- single W adatom on Cu(111) with 0.25 ML Ga substituted into the top layer: transition-state theory on r2SCAN+rVV10 (remark: not checked against measurements; functionals disagree on its spin; the added element's arrangement is assumed) rate per path of hopping in the easiest direction (25 °C) 9.8e+09 s⁻¹, rate per path of hopping in the easiest direction (100 °C) 2.6e+10 s⁻¹